Simulation summary

Q: What does WC give for Ag1 Al2 Ta1 (I4/mmm)?
A: The computed band gap is 0.00 eV.

Q: What does PBEsol+D3(BJ) give for Ge1 O6 Si2 (C222) (under 5 GPa)?
A: The computed band gap is 4.72 eV.

Task: estimate the GFN1-xTB (tight binding) result for B7 N8 Sb1 (Amm2) (with the lattice vectors of AlB₇N₈) (remark: doubtful: it relaxed to a cell whose proportions differ from the given one's by over 8%).
Answer: computed band gap 0.00 eV

Q: What does revPBE give for Pt1 Ru2 Si4 Ti1 (Pm) (under 10 GPa)?
A: The computed band gap is 0.00 eV.

Task: estimate the BLYP result for B3 C3 Nb5 W1 (P3m1) (under 7.5 GPa).
Answer: computed band gap 0.00 eV

Task: estimate the LAK result for WSiC2 (P3m1) (at 8 GPa).
Answer: computed band gap 0.00 eV

Q: What does LDA give for HfSi3O8 (P2) (-1.5% biaxial strain in the (001) plane)?
A: The computed band gap is 4.41 eV.

Task: estimate the HSE06@PBE result for Ge3 Si2 Sn1 (C222).
Answer: computed band gap 0.79 eV